[PBEsol] monoclinic CdHg5S2Se2Te2 (C2, #5) (remark: doubtful: it relaxed to a cell whose proportions differ from the given one's by over 8%): ΔH_mix relative to Cd3SSeTe (Imm2) and Hg3SSeTe (Imm2) = -7.024 meV atom⁻¹